Q: What does GGA-PBEsol give for wolframite InTaO4 in P2/c?
A: The change of the gap with temperature near 300 K at a fixed lattice is -0.645 meV/K, the electronic permittivity in PBEsol is 4.90, the static permittivity in PBEsol is 18.4 and the mean energy of the polar phonons in PBEsol is 73 meV.